Compound	Symmetry	System	Theory	Remark	Result	experiment
Al4InBP6	P3m1	-	PBEsol	-	lowest optical phonon frequency at Γ (imaginary shown as negative) 45.52 cm⁻¹	-
γ′-GaSe	R-3m	-	r²SCAN+D3(BJ)	-	theoretical energy band gap 1.31 eV	GaSe (layered): band gap = 2.05 eV
V2TaC	P6_3/mmc	-	optB88-vdW	-	N(E) within ~0.2 eV of EF 1.045 states/eV per atom	-
W2VN3	P-62c	-	HSE06	doubtful: it includes the strain energy of another functional's geometry	formation energy referenced to the P-6m2 phases of WN and VN -72.69 meV/atom	-
Ba2PdGa	R3m	-	PBEsol	-	second-order elastic constant C13 6.87 GPa; second-order elastic constant C33 16.28 GPa; second-order elastic constant C44 3.53 GPa; Poisson's ratio νH in the Hill approximation 0.367; longitudinal sound velocity vl (polycrystalline) 2.158 km/s; speed of sound (shear waves, polycrystal) 0.989 km/s	-
Sc4Gd	I4/mmm	-	PET-OMat-S (machine-learned potential)	-	volume 26.1 Å³/atom	-
LiTlZrF6	P312	-3% biaxial strain in the (0001) plane	HSE06+BSE	-	lowest direct exciton binding energy 1.826 eV; lowest bright exciton energy 4.986 eV; n(589 nm) with excitonic effects 1.712	-
ReNbSSe3	P3m1	-	r²SCAN+D3(BJ)	doubtful: the cells may be in different spin or electronic states, so their differences needn't come from the stated change	N(E) within ~0.2 eV of EF 0.562 states/eV per atom; spin polarization near EF -8.27 %	-